Calculated properties

## ordered LiMg$_{0.5}$Cd$_{0.5}$As (space group #115), on the lattice of Li2MgCdP2
DFT (LDA) results
theoretical band gap: 1.02 eV

## CdHgS2 (space group P3m1), 4 + 4 superlattice
DFT-HSE06 results
theoretical band gap: 0.79 eV

## Rb$_2$PdS$_2$ (space group #71)
PBEsol+SOC results
theoretical band gap: 0.99 eV

## RbIBrCl (space group #160)
DFT-r2SCAN results
theoretical band gap: 2.20 eV